DFT results

formula; case; method; displacement of the Ag atom from the lattice site (charge +1) [Å]
m-hafnia; silver substitutional on hafnium; DD-RSH-CAM; 0.64